Q: What does r2SCAN+rVV10 give for the reaction C=C + H2O → C(OH)-CH of one molecule with one C=C bond in hydrogen-containing amorphous carbon (36 at.% H, cell formula C96H54) (at one 1.34 Å bond picked for a low transition state, with the attacked C bonded to 3 C, and the double bond's other C to 1 H and 2 C at angles of 116° and 128° to the bond, with the molecule beside it, before it reacts) (remark: the glass is a bond-switching model)?
A: The distance from the attacked C to the double bond's other C is 1.35 Å, the C(attacked)–O(molecule) distance is 3.21 Å, the distance between the attacking molecule's oxygen and the transferring hydrogen is 0.97 Å and the distance from the double bond's other C to the transferred H is 2.60 Å.